First-principles data

Pt₈Te (I4/mmm, tetragonal) by r²SCAN -> electric field gradient V_zz at Te -1.82 ×10²¹ V/m², electric field gradient asymmetry η at the tellurium nucleus 0.00
CsRbFe2Se4 (C2) by HSE06 -> calculated direct gap E_g^dir 2.35 eV